Formula & Space group & System & Method & Remark & Conduction-band effective mass [m_0] & experimental value \\
\hline
h-BN & - & -4.5% biaxial strain in the (0001) plane, other dimensions held & LDA & - & 0.52 & - \\
HfTi3O8 & Cm & -2.4% biaxial strain in the (001) plane & GFN1-xTB (tight binding) & doubtful & 2.49 & - \\
SiO2 & P6_222 & -0.75% biaxial strain in the (10-10) plane & SCAN & - & 0.52 & SiO2 (amorphous): electron mass = 0.5 m_e (film, tunnelling effective mass, thermally grown thin oxide, Fowler-Nordheim tunnelling) \\
bismuth aluminum oxide BiAl3O6 & R3 & - & revPBE & - & 0.61 & - \\
barium zirconium lead oxide Ba2ZrPbO6 & Fm-3m & - & GGA-PBEsol & - & 0.37 & - \\
GeS & - & nanosheet, -2.4% biaxial strain in its plane & LDA & doubtful & 0.33 & - \\
ordered Cd0.75Hg0.25S0.5Se0.5 & Pmm2 & -1.5% biaxial strain in the (100) plane & GGA-PBEsol & doubtful: the gap is so narrow that the bands may be inverted & 0.04 & - \\
cubic diamond (C) & - & at 2 GPa & SCC-DFTB (tight binding) & - & 0.37 & C (diamond, Fd-3m) at ambient pressure: electron mass = 0.386 m_e (single crystal, conductivity, time-resolved cyclotron resonance) \\
ordered In0.25Ga0.25Al0.5N & Pm & +1% biaxial strain in the (001) plane & WC & - & 0.20 & - \\
GeF2 & Pnma & +1.5% biaxial strain in the (001) plane & LDA & - & 1.04 & - \\
yttrium indium gallium oxide YInGa2O6 & P-3m1 & - & LDA (VWN) & - & 0.29 & - \\
potassium bismuth hafnium oxide KBiHf2O6 & Pmm2 & +3% uniaxial strain along [010], other dimensions held & r²SCAN & doubtful & 1.19 & - \\